DFT results

1. hydroxylated α-Al$_2$O$_3$(0001) surface with 5.1 terminal and 5.1 bridging OH groups per nm², surface O atom (bonded to Al, and to Si of the adsorbate; level with the adsorbate-free surface's top heavy atom) beside the adsorbed product of the step O-H* + SiH3(NiPr2) → O-SiH3* + HNiPr2, adsorbed at a surface density of 0.73 × 10¹⁴ per cm²: r2SCAN+rVV10 (remark: the product may have lower forms) O–Al bond length 1.70 angstrom, substrate–adsorbate bond distance d(O–Si) 1.62 angstrom